Calculated properties

ZnMn2CrO6 in P1 by r²SCAN+U -> calculated bandgap 0.00 eV
LaNiIrAs2 in P4/nmm by r2SCAN meta-GGA (remark: metallic, and in good metals electrons carry most of the heat) -> ratio of bulk modulus to shear modulus 1.93, longitudinal speed of sound 4.91 km s⁻¹, shear sound velocity 2.71 km s⁻¹, average sound velocity 3.02 km s⁻¹, Θ_D 346 K, minimum phonon thermal conductivity 0.85 W m⁻¹ K⁻¹